At the r2SCAN level, tetragonal Ta2OsIr4Pd (space group P4/mmm, no. 123) shows a G of 190 GPa and an elastic modulus of 479 GPa.